Calculated properties

ZnMgSSe (space group P3m1) (at 1.5 GPa) was studied in r2SCAN, where its volume equals 22.2 Å³/atom.